Calculated properties

| formula | symmetry | system | theory | electron affinity (EA) [eV] |
|---|---|---|---|---|
| SbS2 | C2/m | (310) surface, ending in S over Sb, from the bulk band edges | HSE06 | 4.29 |